First-principles data

RPBE ΔSCF on r2SCAN+rVV10 geometries gives a surface Ti atom (bonded to 5 N, and to Cl of the adsorbate; 0.1 Å below the adsorbate-free surface's top heavy atom; one of 3 alike) beside the adsorbed product of the step AlCl3 → AlCl2* + Cl* on bare TiN(100) (coverage 0.86 per nm²) (remark: its lab check passed, but had no case like this; the product may have lower forms) a Ti 2p3/2 binding energy shift relative to the substrate peak of 0.14 eV.